Tc4FeAl5 [Pmmm], (110) surface
functional: r2SCAN
workfunction: 4.44 eV

Be₂Ta₃ (211) [No. 127]
functional: r2SCAN
workfunction: 4.41 eV

eta2-CuAl [C2/m], (31-2) surface
functional: r2SCAN
workfunction: 4.36 eV

ZrHfSb (001) [No. 129]
functional: r2SCAN
workfunction: 3.22 eV

Bi₂MnSc₆ (101̄0) [No. 189]
functional: r2SCAN
workfunction: 3.44 eV

GaCu₅Pd₂ (201) [No. 55]
functional: r2SCAN
workfunction: 4.78 eV

Ti₄N (130) [No. 65]
functional: r2SCAN
workfunction: 3.83 eV

Y8TiN6 [R-3], (2-1-16) surface
functional: PBEsol
workfunction: 2.56 eV

Cr₃InMn₂Se₈ (0001) [No. 166]
functional: r2SCAN
workfunction: 5.18 eV

Tm₄S₃ (201) [No. 65]
functional: r2SCAN
workfunction: 2.62 eV

Th₄CN₃ (100) [No. 139]
functional: r2SCAN
workfunction: 1.96 eV

Bi₂La₃Se (101̄2) [No. 164]
functional: r²SCAN+rVV10
workfunction: 3.17 eV